* Ca2ZrRuO6 (Fm-3m): PBEsol energy of formation -2.53 eV per atom
* trigonal CN2Ru6 (P312, #149): LDA energy of formation 0.22 eV per atom
* AuCuSn2 (P-3m1): PBEsol energy of formation -0.16 eV per atom
* rhombohedral ordered Mg0.5Cd0.5WO3 (R3, #146): vdW-DF (remark: doubtful: it includes the strain energy of another functional's geometry) energy of formation -1.88 eV per atom
* monoclinic lanthanum yttrium lutetium oxide La2YLuO6 (Pm, #6): SevenNet-0 (machine-learned potential) energy of formation -3.49 eV per atom
* pyrochlore Lu2Ti2O7 (Fd-3m): SevenNet-0 (machine-learned potential) energy of formation -3.39 eV per atom
* In2Al5P7 (I-4m2): SevenNet-l3i5 (machine-learned potential) energy of formation -0.52 eV per atom
* rhombohedral ordered GeS0.5Se0.5 (R-3m, #166): PBE energy of formation -0.22 eV per atom
* trigonal manganese cobalt gallium germanide Mn3Co6Ga2Ge (P-3m1, #164): PBEsol energy of formation -0.27 eV per atom
* rhombohedral scandium bismuth iron oxide ScBiFe2O6 (R3, #146), ferromagnetic: PBE energy of formation -1.69 eV per atom
* orthorhombic tin bismuth selenide SnBi2Se4 (Cccm, #66): LDA (remark: doubtful: it includes the strain energy of another functional's geometry) energy of formation -0.30 eV per atom
* rhombohedral scandium vanadium carbide ScVC2 (R-3m, #166): LDA energy of formation -0.53 eV per atom